We ran PBE on the (110) surface plane of BeFeNi₂ [P4/mmm, tetragonal] (3.6 Å film) and found that its E_surf is 2.35 J/m^2.
When the (100) surface plane of ordered In₀.₈Ga₀.₂P [Imm2, orthorhombic] (8.2 Å film) is calculated with r2SCAN (remark: doubtful: it includes the strain energy of another functional's geometry), the E_surf is 0.73 J/m^2.
We ran revPBE on the (010) surface plane of Ti₂SiTe₆ [C2/m, monoclinic] (3.6 Å film) (remark: doubtful: it includes the strain energy of another functional's geometry) and found that its E_surf is 0.10 J/m^2.
We ran PBE on the (110) surface of AlSb [F-43m] (6.5 Å film) and found that its E_surf is 0.57 J/m^2.
We ran PBEsol on the (100) surface plane of ordered In₀.₂₅Al₀.₇₅As [I4/mmm, tetragonal] (10.7 Å film) and found that its E_surf is 0.41 J/m^2.
When the (11-20) surface of In2CS [P3m1] (5.7 Å film) is calculated with PBEsol, the E_surf is 0.93 J/m^2.
We ran PET-OMAD-S (machine-learned potential) on the (100) surface of SnSi2CGe2 [Imm2] (3.8 Å film) and found that its E_surf is 0.98 J/m^2.
When the (010) surface plane of Ge₂SiN₄ [P2₁/m, monoclinic] (7.6 Å film) is calculated with LDA (remark: doubtful: it includes the strain energy of another functional's geometry), the E_surf is 2.55 J/m^2.